- COTe (R3m), at 0.5 GPa: optB88-vdW lowest optical phonon at the zone centre (negative if imaginary) 98.58 cm⁻¹
- Zr₂W₂N₃ (C2/m), +1.6% uniaxial strain along [100], other dimensions held: DFT-HSE06 density of states within about 0.2 eV of the Fermi level 0.194 states/eV per atom, energy relative to the unstrained cell 4.230 meV/atom, uniaxial stress, positive in tension 6.952 GPa
- Sr3PbSn2O9 (P-3m1), at 4 GPa: DFT-PBEsol computed band gap 0.55 eV
- YScOS₂ (P4/nmm), on the lattice of LaScOS2: DFT-PBEsol computed smallest direct gap 0.224 eV